Nb1 Sb1 Se2 Te2 [No. 187] | PW91 (remark: doubtful: it includes the strain energy of another functional's geometry) | formation energy -0.30 eV/atom
Bi1 Li1 O4 V1 [No. 74] | PBE+U | formation energy -2.07 eV/atom